gas-phase dissociation ZrCl(NMe2) → ZrCl + NMe2 by PBE0-D3(BJ)//ωB97X-D3(BJ) (remark: not checked against measurements; a ground state's spin is unsure) => bond dissociation energy at 0 K 3.91 eV
gas-phase dissociation GaCl2(Me-amd) → GaCl2 + Me-amd, Me-amd: N,N'-dimethylacetamidinato by PBE0-D3(BJ)//ωB97X-D3(BJ) (remark: not checked against measurements) => bond dissociation energy at 0 K 4.00 eV
gas-phase dissociation NEtMe → CH3NCHCH3 + H, parent molecule: ethylmethylaminyl radical by CCSD(T)//ωB97X-D3(BJ) (remark: not checked against measurements) => bond dissociation energy at 0 K 1.22 eV
cleavage of the ScCl3–PH3 bond in gas-phase ScCl3(PH3) by ωB97M-V//ωB97X-D3(BJ) (remark: not checked against measurements) => bond dissociation energy at 0 K 0.87 eV